DFT results

compound & system & functional & remark & charge state stable throughout the band gap of Si$_{0.25}$Ge$_{0.75}$ [e] \\
\hline
normal Si-Si bond near the SiO$_2$/Si$_{0.25}$Ge$_{0.75}$(001) interface (relaxed Si$_{0.25}$Ge$_{0.75}$) & 1.3 Å into the Si0.25Ge0.75 from interface 2, at a site bonded to 1 Ge + 2 O + 1 Si & HISS & one site in one model; shallow levels aren't counted & 0.00 \\